Within DFT (r2SCAN), a neutral germanium vacancy (V_Ge) in Sr₅Ge₂Sb [#69] (32-atom simulation cell, with respect to the elemental phases) is found to have an energy of formation of 2.63 eV.
Neutral tin on the magnesium site (Sn_Mg) (8-fold site) in Mg₆CoSn₂ [#189] (27-atom simulation cell, with respect to the elemental phases) was studied in vdW-DF-cx (remark: doubtful: it includes the strain energy of another functional's geometry), where its energy of formation equals -0.40 eV.
A neutral tungsten vacancy (V_W) (site 3 of 4) in ordered WS₀.₂₅Te₁.₇₅ [#6] (24-atom simulation cell, with respect to the elemental phases) was studied in MACE-MPA-0 (machine-learned potential) (remark: doubtful: it includes the strain energy of another functional's geometry), where its energy of formation equals 1.83 eV.
Within DFT (PBEsol), a neutral sulfur vacancy (V_S) in NiTeS₂ [#166] (28-atom simulation cell, with respect to the elemental phases) (remark: doubtful: a reported test of magnetic order or of stability may not show what is said of it) is found to have an energy of formation of 0.89 eV.
A neutral silicon vacancy (V_Si) in PdNi₃GeSi₃ [#146] (32-atom simulation cell, with respect to the elemental phases) was studied in DFT (r2SCAN), where its energy of formation equals -1.04 eV.
Within DFT (LDA), a neutral Rh-on-Cr antisite in CrFe4Rh [F-43m] (24-atom cell, from the pure elements) (remark: doubtful: it includes the strain energy of another functional's geometry) is found to have an energy of formation of -0.18 eV.
Within SevenNet-0 (machine-learned potential), a neutral platinum vacancy (V_Pt) in ScPtPd₂ [#123] (32-atom simulation cell, with respect to the elemental phases) is found to have an energy of formation of 1.87 eV.
Neutral interstitial tin (Snᵢ) in ordered Sn₀.₄Si₀.₂Ge₀.₄ [#1] (30-atom simulation cell, with respect to the elemental phases) was studied in hybrid DFT (HSE06) (remark: doubtful: it includes the strain energy of another functional's geometry), where its energy of formation equals 3.60 eV.
A neutral selenium vacancy (V_Se) (next to 2 Cd and 2 Zn) in ordered Cd₀.₇₅Zn₀.₂₅Se [#38] (32-atom simulation cell, with respect to the elemental phases) was studied in PET-OMat-S (machine-learned potential), where its energy of formation equals 2.72 eV.
Within hybrid DFT (HSE06), a neutral selenium vacancy (V_Se) (5-fold site) in K₂Se₅ [#12] (28-atom cell, K-rich growth conditions) (remark: doubtful: it includes the strain energy of another functional's geometry) is found to have an energy of formation of -0.54 eV.
Within DFT (r2SCAN), neutral lithium in an interstitial position (Liᵢ) in B₇P₄AsSb₂ [#8] (42-atom simulation cell, with respect to the elemental phases) is found to have an energy of formation of 1.45 eV.
A neutral copper vacancy (V_Cu) (next to 7 Al and 5 Cu) in AgCu₂Al₅ [#8] (24-atom simulation cell, with respect to the elemental phases) was studied in PET-OMAD-S (machine-learned potential), where its energy of formation equals 0.86 eV.
A neutral ruthenium vacancy (V_Ru) in Sr₂RuGa₃ [#194] (36-atom simulation cell, with respect to the elemental phases) was studied in DFT (r2SCAN), where its energy of formation equals 1.75 eV.
A neutral Y vacancy (13-fold site) in Y8Ru [P-62m] (27-atom cell, Y-rich) was studied in PET-OMat-S (machine-learned potential), where its energy of formation equals 1.53 eV.
Within r²SCAN+SOC, neutral interstitial sulfur (Sᵢ) in Pb₇STe₆ [#12] (42-atom simulation cell, with respect to the elemental phases) (remark: doubtful: it includes the strain energy of another functional's geometry) is found to have an energy of formation of 0.86 eV.
Within DFT (r2SCAN), a neutral As-on-Ga antisite (site 3 of 4) in Ga2Al2N3As [Cm] (32-atom cell, from the pure elements) is found to have an energy of formation of 2.47 eV.
Within N12, a neutral Zn-on-Mg antisite in MgCd2ZnS4 [I-4] (32-atom cell, from the pure elements) is found to have an energy of formation of 0.98 eV.
Within DFT (PBEsol), a neutral iridium vacancy (V_Ir) (site 2 of 2) in CrIr₃ [#59] (32-atom cell, Cr-rich growth conditions) is found to have an energy of formation of 2.48 eV.
Within DFT (LDA), neutral indium on the aluminum site (In_Al) (site 3 of 3) in ordered In₀.₂Ga₀.₂Al₀.₆Sb [#44] (50-atom simulation cell, with respect to the elemental phases) (remark: doubtful: it includes the strain energy of another functional's geometry) is found to have an energy of formation of 0.09 eV.
Within r²SCAN-L, a neutral Pd-on-Pt antisite (3-fold site) in Pt2Pd4GeSi2 [P1] (27-atom cell, from the pure elements) (remark: doubtful: it includes the strain energy of another functional's geometry) is found to have an energy of formation of -0.16 eV.
Within DFT (r2SCAN), a neutral As-on-In antisite (site 4 of 5) in In5AlAs6 [C2] (36-atom cell, from the pure elements) is found to have an energy of formation of 2.10 eV.
A neutral indium vacancy (V_In) (next to 1 P and 3 Sb) in ordered In₀.₅Al₀.₅P₀.₂₅Sb₀.₇₅ [#6] (32-atom simulation cell, with respect to the elemental phases) was studied in DFT (PBEsol), where its energy of formation equals 1.41 eV.
Neutral carbon in an interstitial position (Cᵢ) in NaBa₃Ru₂O₉ [#164] (30-atom simulation cell, with respect to the elemental phases) was studied in r²SCAN+SOC, where its energy of formation equals 1.10 eV.
Neutral aluminum on the yttrium site (Al_Y) (next to 6 O) in YAlCO [#166] (32-atom simulation cell, with respect to the elemental phases) was studied in PET-OMat-S (machine-learned potential), where its energy of formation equals 2.49 eV.
A neutral He interstitial in CdAl2Te4 [P-42m] (28-atom cell, from the pure elements) was studied in DFT (r2SCAN), where its energy of formation equals 0.48 eV.
Within DFT (PBEsol), a neutral platinum vacancy (V_Pt) (next to 12 Pt) in MoPt₇ [#139] (40-atom cell, Pt-rich growth conditions) is found to have an energy of formation of 1.26 eV.
A neutral germanium vacancy (V_Ge) (site 1 of 14) in ordered Sn₀.₀₆₂₅Ge₀.₈₇₅Si₀.₀₆₂₅ [#160] (48-atom simulation cell, with respect to the elemental phases) was studied in DFT (PBEsol) (remark: doubtful), where its energy of formation equals 2.36 eV.
A neutral rhodium vacancy (V_Rh) (site 3 of 3) in Rh₅Sn [#65] (36-atom cell, Rh-rich growth conditions) was studied in DFT (PBEsol), where its energy of formation equals 1.80 eV.
A neutral Ti vacancy (6-fold site) in Ti3Nb3Si4 [Amm2] (30-atom cell, from the pure elements) was studied in r²SCAN+D3(BJ)-ATM, where its energy of formation equals 4.10 eV.
Within DFT (r2SCAN), neutral rubidium on the francium site (Rb_Fr) in FrRbMnF₆ [#216] (36-atom simulation cell, with respect to the elemental phases) is found to have an energy of formation of -0.16 eV.
Within PET-OMAD-S (machine-learned potential), a neutral zirconium vacancy (V_Zr) in Al₄Hf₂ZrC₆ [#166] (52-atom simulation cell, with respect to the elemental phases) is found to have an energy of formation of 9.11 eV.
Within PET-OMAD-S (machine-learned potential), a neutral titanium vacancy (Vac_Ti) in TiVWSi₆ [#3] (36-atom simulation cell, with respect to the elemental phases) is found to have an energy of formation of 3.44 eV.